Simulation summary

## Ge4SeS3 (space group P-1), Pt-on-Ge substitution, an ordered alloy, on the 2i site with 2 S + 1 Se neighbours at a mean 2.48 Å
DD-RSH-CAM results
nearest-neighbor Pt-S distance (charge state +1): 2.37 Å
off-center distance of the Pt dopant, charge state +1: 0.84 Å
nearest-neighbor Pt-S distance (charge state 0): 2.32 Å
off-center distance of the Pt dopant, charge state 0: 1.49 Å
nearest-neighbor Pt-S distance (charge state -2): 2.33 Å
off-center distance of the Pt dopant, charge state -2: 1.00 Å